Calculated properties

With N12, we obtain for monoclinic Ir3 Se2 Te4 in C2/m an energy of formation of -0.31 eV per atom.

Calculations on an atomically thin sheet of trigonal Hf1 S6 V1 Zr1 in P312 (1L) with PET-OMat-S (machine-learned potential) (remark: doubtful: it includes the strain energy of another functional's geometry) yield an energy of formation of -1.27 eV per atom.